formula & symmetry & case & method & remark & result \\
\hline
bare RuAl(110) & - & ordered monolayer of the sulfonic acid C6H6O3S (R-SO3H → RSO3* + ½ H2, R = phenyl) & BEEF-vdW on rev-vdW-DF2 geometries & this kind of calculation missed its lab check; r2SCAN+rVV10's magnetism here may be an artefact; at one density or more, a ring has leant over, and binds through its carbons & more stable of the coverages 3.19 and 3.99 by energy per molecule 3.99 molecules/nm² \\
ferroelectric orthorhombic (Pca2_1) ZrO$_{2}$ with 1.56% uncompensated oxygen vacancies (per O site) & - & (111) film, +2% biaxial strain, Zr$_{32}$O$_{63}$ supercell, uniform switching with O crossing the cation planes via Pbcm & HSE06 on r2SCAN+rVV10 geometries & not checked against measurements & polarization switching barrier 177.6 meV per formula unit \\
Al substituting for Mo at the coincidence interface of tetragonal MoSi2(110) with O-terminated α-quartz SiO2(0001) & - & substituting on the most open Mo site, one solute atom per 1.59 nm², matched at 9:7 surface cells, rotated by 19°, SiO2 strained by 4.4% and 4% & DFT-r2SCAN & not checked against measurements; an idealized interface, with no sites tried inside the SiO2; the partner has distorted & segregation energy E$_{seg}$ (zero: solute substituting in bulk MoSi$_{2}$, negative: bound) -2.91 eV \\
orthorhombic Ir$_{3}$Li & Imm2, orthorhombic & (011)-oriented single crystal, current in the (011) plane at 90° to [100], completely diffuse boundary scattering at the surfaces & r2SCAN + a Boltzmann size-effect model & not checked against measurements; its bulk resistivity comes from a calculation that missed its lab check & ρ$_{film}$ (5 nm, 295 K) 33.0 μΩ·cm; ρ$_{film}$ (10 nm, 295 K) 27.0 μΩ·cm; ρ$_{film}$ (20 nm, 295 K) 24.1 μΩ·cm \\
isolated Pb atom on 2×1-reconstructed Si(100) with each dimer atom capped by one Cl & - & - & DFT-PBEsol & the same calculation in r2SCAN+rVV10 missed its lab check on barriers; the adatom is metastable, as it's lower once it enters or rearranges the surface & lowest-barrier direction's hop activation energy 1.006 eV \\
As vacancy near the interface of In$_{0.5}$Al$_{0.5}$As strained in-plane to the In$_{0.5}$Ga$_{0.5}$As(001) lattice & - & z = 6.6 Å into In$_{0.5}$Ga$_{0.5}$As, with z = 0 at interface 1, site surrounded by 2 Ga and 2 In nearest neighbours & DFT-HSE06 & one site in one model; one charge is only metastable; not converged with the cell's size; this method missed its lab check; includes rebonding & E$_{T}$,vert(0→-1) − E$_{V}$(In$_{0.5}$Ga$_{0.5}$As) 1.08 eV; structural relaxation energy after vertical charging, q = 0 to q = -1 0.40 eV; E$_{T}$,vert(-1→0) − E$_{V}$(In$_{0.5}$Ga$_{0.5}$As) 0.39 eV; structural relaxation energy after vertical charging, q = -1 to q = 0 0.30 eV; ΔQ (0/-1) 7.7 amu^½ Å \\
a-Ga-Zn-O (cation ratio Ga:Zn = 1:5) & - & O atom (bonded to 4 Zn; 3.39 Å from the defect) at interstitial H (charge -1; as a hydroxyl; nearest metals Zn at 2.3 Å, Zn at 2.4 Å, Zn at 2.6 Å, Ga at 2.6 Å and Zn at 2.6 Å) & DFT-r2SCAN & not checked against measurements; a learned potential made the glass; metals trap two of the electrons, and in HSE06 such forms are almost never as stable as charge +1; includes a lasting rearrangement of the glass; without the cell's charged background, about 0.2 eV higher per unit of positive charge; with the core hole its sign may differ & initial-state O 1s binding energy relative to the average for oxygen in the defect-free film 0.26 eV; O 1s binding energy shift in the initial-state approximation, relative to the same atom without the defect 0.10 eV \\
4H-carborundum & - & Cl substituting for C adjacent to Ti substituting for Si, 4H host, 0 charge state, spin-1/2 center at quasi-cubic C and Si sites, symmetry close to Cs & r2SCAN on HSE06 geometries & the ground state is unsure & total spin population on the C atoms 0.12 electrons; total spin population on the Cl atoms 0.03 electrons; total spin population on the Si atoms 0.15 electrons; total spin population on the Ti atoms 0.70 electrons \\
V_O near the GeO$_{2}$/Ge(001) interface & - & 0.9 Å into the a-GeO$_{2}$ layer from interface 2, bonded to 2 Ge, E$_{F}$ at E$_{V}$(Ge), reference: O$_{2}$ molecules & DFT-HSE06 & one site in one model; not checked against measurements & formation energy (q = +2) 4.90 eV; formation energy (q = +1) 4.79 eV; formation energy (q = 0) 3.08 eV; formation energy (q = -1) 5.04 eV; formation energy (q = -2) 5.71 eV \\
monoclinic ZrO2 & P21/c & Sr on Zr's site next to a vacancy of O, charge -1, spin 1/2, on the O site with 3 Zr at a mean 2.09 Å, about C1 symmetry, nucleus: O with 3 Zr at 2.07 to 2.15 Å, 2.15 Å from the atom with the most spin & DD-PBE0 on HSE06 geometries & the sign means little, as η is near 1 & ¹⁷O nuclear quadrupole coupling e²Qq/h 0.81 MHz \\
amorphous oxide with a metal composition of In:Ga:Zn = 3:2:1 & - & O atom (bonded to 3 In and 1 Ga; 3.09 Å from the defect) (the lower in coupling of 2 such) at interstitial H (charge +1; as a hydroxyl; nearest metals Ga at 2.4 Å, In at 2.6 Å, Ga at 2.7 Å, Ga at 3.1 Å and Ga at 3.2 Å) & DFT-r2SCAN & such values missed their lab check; a learned potential made the glass; includes a lasting rearrangement of the glass & NQCC C_Q for ¹⁷O -0.85 MHz; asymmetry parameter η of the electric field gradient tensor 0.87 \\
tetragonal zirconium(IV) silicate & I4$_{1}$/amd, tetragonal & La substituting for Zr adjacent to H at an interstitial site, charge state 0 & DFT-r2SCAN & - & net Bader charge of one oxygen atom located 1.3 Å from the centre of the defect -1.49 e; net Bader charge of one oxygen atom located 1.9 Å from the centre of the defect -1.50 e; net Bader charge of one silicon atom located 2.3 Å from the centre of the defect 3.18 e; average Bader charge of 2 O atoms 2.3 Å from the defect center -1.50 e; net Bader charge of one silicon atom located 2.9 Å from the centre of the defect 3.18 e; average Bader charge of 2 O atoms 3.0 Å from the defect center -1.50 e \\